Calculated properties

- B1 NpSb, Bi replacing Sb, 1 in every 16 substituted: PBEsol electronic density of states near the Fermi level (within about 0.4 eV) 3.525 states/eV per atom, spin polarization near EF 94.90 %, net spin magnetic moment per cell 63.04 μ_B, highest spin magnetic moment among all atomic sites 3.615 μ_B